DFT results

wurtzite AlN (No. 186), silicon-for-aluminum substitution paired with a hafnium-for-aluminum substitution, charge +1, spin 1/2, about C1 symmetry, nucleus: N with 1 Si at 1.73 Å, 2 Al at 1.92 to 1.94 Å and 1 Hf at 2.13 Å, 2.13 Å from the atom with the most spin; r²SCAN on HSE06 geometries (remark: sensitive to the k-mesh; in a test radical the isotropic part was over 25% off the all-electron value); a_iso(¹⁴N): 15.7 MHz; ¹⁴N anisotropic hyperfine constant b (A∥ = a + 2b): 1.35 MHz
h-BN, magnesium-for-boron substitution paired with a boron-on-nitrogen antisite, at the measured lattice, charge 0, spin 1/2, about C1 symmetry, nucleus: N with 3 B at 1.42 to 1.47 Å, 2.72 Å from the atom with the most spin; HSE06 hybrid DFT; a_iso(¹⁴N): 0.95 MHz; ¹⁴N anisotropic hyperfine constant b (A∥ = a + 2b): 1.74 MHz; ¹⁴N nuclear quadrupole coupling constant: 0.51 MHz; η: 0.55; net spin within the atom's Voronoi cell: 0.031 electrons; s-projected spin magnetization within the atom's PAW sphere: 0.001 electrons
β-Si3N4 (No. 176), phosphorus-for-silicon substitution paired with a germanium-for-silicon substitution, charge 0, spin 1/2, about C1 symmetry, nucleus: N with 2 Si at 1.70 to 1.71 Å and 1 Ge at 1.86 Å, 1.86 Å from the atom with the most spin; PBEsol on HSE06 geometries (remark: this charge is never the stable one); a_iso(¹⁴N): 15.2 MHz; ¹⁴N anisotropic hyperfine constant b (A∥ = a + 2b): 1.37 MHz; ¹⁴N nuclear quadrupole coupling constant: -2.34 MHz; net spin within the atom's Voronoi cell: 0.032 electrons
wurtzite GaN, chromium-for-gallium substitution, charge -1, spin 2, about C3v symmetry, nucleus: N with 3 Ga at 1.92 Å and 1 Cr at 2.02 Å, 2.02 Å from the atom with the most spin; r²SCAN on HSE06 geometries (remark: in a test radical the isotropic part was over 25% off the all-electron value); a_iso(¹⁴N): -2.28 MHz; ¹⁴N anisotropic hyperfine constant b (A∥ = a + 2b): -0.45 MHz